DFT results

Q: What does r2SCAN meta-GGA give for Ba3Si3F2 (Cmcm, No. 63)?
A: The calculated VBM–CBM gap is 0.00 eV.

Q: What does r2SCAN+rVV10 give for SrSbF (P4/nmm, No. 129)?
A: The ρ_calc is 5.06 g/cc, the E_hull (compound itself excluded from the hull) is 81 meV per atom and the N(EF) is 0.21 per eV per atom.

Q: What does r2SCAN meta-GGA give for InTi3 (Pm-3m, No. 221)?
A: The maximum on-site magnetic moment is 1.25 μ_B, the μ0M is 0.72 T, the Fermi-level spin polarization magnitude is 27 % and the lowest energy among non-FM spin configurations, referenced to FM is 23 meV per magnetic atom.

Q: What does r2SCAN meta-GGA give for V3BC2 (Cmcm)?
A: The calculated VBM–CBM gap is 0.00 eV.